| formula | space group | method | formation energy [eV per atom] |
|---|---|---|---|
| AgCu2PSe4 | I-42m | r²SCAN+rVV10 | -0.18 |
| SnTe2 (tin ditelluride) | P-3m1 | r²SCAN+rVV10 | -0.14 |